Simulation summary

According to RPBE, the (100) surface of cubic InCa₃O (Pm3̄m) has an adsorption energy of atomic nitrogen at the GGA-RPBE level of -0.78 eV.